Calculated properties

With harmonic transition-state theory on rev-vdW-DF2, we obtain for the elementary step CCCH₂CHC(O)O* + O* → CCCH₂CC(O)O* + OH* on Ir(100) (remark: this method missed its lab check on barriers) a log10 k_fwd (s⁻¹ per site, unit coverages) at 200 °C of 1.6, a log10 k_fwd (s⁻¹ per site, unit coverages) at 300 °C of 3.7, a log10 k_fwd (s⁻¹ per site, unit coverages) at 400 °C of 5.2 and a log10 of the backward rate constant in site⁻¹ s⁻¹ at 300 °C and unit coverages of 0.6.